Simulation summary

| compound | space group | case | functional | remark | result |
|---|---|---|---|---|---|
| reaction Ti(N(CH3)2)2(NH2)Cl2* → Ti(N(CH3)2)2Cl2* + NH2* on N/Ti-terminated TiN(100) | - | - | harmonic transition-state theory on r²SCAN+rVV10//rev-vdW-DF2 | the same calculation in rev-vdW-DF2 missed its lab check on barriers | log10 of the forward rate constant in s⁻¹ (200 °C) 0.0; log10 of the forward rate constant in s⁻¹ (300 °C) 2.3; log10 of the forward rate constant in s⁻¹ (400 °C) 3.9; log10 of the backward rate constant in s⁻¹ (300 °C, per site at unit coverages) 5.0 |
| gas-phase abstraction Rh(Me-amd)(CO)2 + OH → Rh(CH3NC(CH2)NCH3)(CO)2 + H2O | - | Me-amd: N,N'-dimethylacetamidinate | r²SCAN-D4//ωB97X-D3(BJ) | the same calculation in ωB97M-V missed its lab check on transition metals' reaction enthalpies | reaction enthalpy at 298 K -100.6 kJ/mol |
| one Pd atom on free-standing monolayer 1H-WSe2 with two Se vacancies, one in each face and as close as they can be | - | - | RPBE on r²SCAN+rVV10 geometries | not checked against measurements | barrier to pass through the sheet from where it lands 3.12 eV |
| amorphous HfO2 with 6.7 OH per nm² | - | reaction O-[C3H9Si]* + HfI4 → O-HfI3* + [C3H9Si]I at a full inhibitor layer of (dimethylamino)trimethylsilane (bound by SiMe3(NMe2) + H* → SiC3H9* + C2H7N; 2.5 per nm²), less one molecule per cell,, 1.19 nm² cell, gas at 10 Pa | transition-state theory on r²SCAN+rVV10 | not checked against measurements; one patch of a glass that a learned potential made; with estimated vibrations | log10 of the net rate per site in s⁻¹, ignoring competing reactions (150 °C) -4.8; log10 of the net rate per site in s⁻¹, ignoring competing reactions (250 °C) -3.9; log10 of the net rate per site in s⁻¹, ignoring competing reactions (350 °C) -3.6 |
| the aqueous equilibrium [Co(NH3)3(H2O)3]³⁺ ⇌ [Co(NH3)3(OH)(H2O)2]²⁺ + H⁺ | - | - | PBE0-D3(BJ)/SMD//B3LYP-D4 with no outer waters and a literature proton hydration energy | the same calculation in ωB97M-V/SMD missed its lab check; the method's mean absolute error on like measurements is 4.1 log units; a species may have a lower form | pKa at 25 °C 1.0 |
| hydrogenated silicon-rich silicon nitride (SRN, a-SiN:H, H atomic fraction 13%) represented by Si52N56H16 | - | reaction Si-Si + HF → Si-F + H-Si of one molecule with one Si-Si bond, at one 2.44 Å bond picked for a low product, with the attacked Si bonded to 3 N and 1 Si, and the leaving Si to 3 N and 1 Si at angles of 90°, 114° and 119° to the bond, with the molecule beside it, before it reacts | r²SCAN+rVV10 | the glass is a bond-switching model | distance from the attacked Si to the leaving Si 2.48 Å; distance from the attacked Si to the molecule's F 2.75 Å; distance from the molecule's F to the transferred H 1.09 Å; distance from the leaving Si to the transferred H 3.53 Å |
| BaAu2 | P6/mmm | - | PBEsol + Boltzmann transport with electron-phonon scattering | the same calculation in r2SCAN missed its lab check | phonon-limited resistivity at 295 K (along a) 15.4 μΩ cm; phonon-limited resistivity at 295 K (along c) 30.4 μΩ cm; phonon-limited resistivity at 295 K (from the conductivity's mean over directions) 18.4 μΩ cm; electron mean free path at 295 K, as ρλ over the phonon-limited resistivity 12.2 nm |
| polar orthorhombic (Pca21) ZrO2 with Y on 6.25% of the cation sites and compensating vacancies on 1.56% of the O sites | - | coherently strained (111) film, 0% biaxial, disorder represented by one Zr30Y2O63 quasirandom cell, single ferroelectric domain, 1-axis long, 3-axis parallel to the fluorite-referenced polarization | r²SCAN | not checked against measurements | piezoelectric constant d33,f of a clamped film (along its normal) -1.89 pm/V |